First-principles data

We ran HSE06 hybrid DFT on AlRhF6 (R-3) (remark: doubtful: it includes the strain energy of another functional's geometry) and found that its energy of mixing from RhF3 and AlF3 in the R-3c structure is 30.10 meV/atom.